DFT results

1. CrNi2Ir in No. 123: r2SCAN logarithmic volume derivative of the magnetic moment 2.79, hydrostatic bulk modulus 223 GPa
2. MgMnSiO5 in No. 2: r2SCAN+U logarithmic volume derivative of the magnetic moment 0.27, hydrostatic bulk modulus 109 GPa